Simulation summary

We ran r2SCAN meta-GGA on monoclinic LiNbO$_{3}$ in C2/c, no. 15 and found that its r²SCAN bandgap excluding SOC is 4.08 eV. In experiments on LiNbO3 (R3c), the band gap is 4.0 eV (approximate value).
We ran r2SCAN meta-GGA on monoclinic CsGa(SeO$_{4}$)$_{2}$ in C2/m, no. 12 and found that its r²SCAN bandgap excluding SOC is 3.79 eV.
When monoclinic Zn$_{2}$TiF$_{8}$ in C2/m, no. 12 is calculated with r2SCAN meta-GGA, the r²SCAN bandgap excluding SOC is 3.97 eV.
We ran r2SCAN meta-GGA on rhombohedral Sr$_{3}$GaN$_{3}$ in R3m, no. 160 and found that its r²SCAN bandgap excluding SOC is 1.35 eV.